MoCl5 on Si(100)(2×1) with a single OH and a single H on each dimer, the OH groups aligned on one side of the row, coverage 0.85 per nm², intact | rev-vdW-DF2//r2SCAN+rVV10 (remark: not checked against measurements; the gap nearly closes, so it's sensitive to the cell and method) | adsorption energy (negative if bound) -1.28 eV
SF6/a-Al2O3 (7.2 F nm⁻²), coverage 0.90 per nm², intact | HSE06-D3//r2SCAN+rVV10 (remark: not checked against measurements; one small patch, and a learned potential made the glass; the surface is metastable, as it has a lower form) | adsorption energy (negative if bound) -0.37 eV
AlMe3 adsorbed on amorphous SiO2 with 2.1 OSiMe3 and 2.1 OH per nm², coverage 0.69 per nm², intact | rev-vdW-DF2//r2SCAN+rVV10 (remark: not checked against measurements; distant slab atoms move, so it may depend on the cell's size; one small patch, and a learned potential made the glass; counts from the monomer, though the vapour can be largely dimers; the surface is metastable, as it has a lower form) | adsorption energy (negative if bound) -0.93 eV
SiH2(NHtBu)2 adsorbed on Mo(110), with half a layer of O in threefold hollows (2×1), coverage 0.55 per nm², intact | r2SCAN+rVV10 (remark: not checked against measurements; at best metastable, as a reacted form is lower in r2SCAN+rVV10) | adsorption energy (negative if bound) -1.60 eV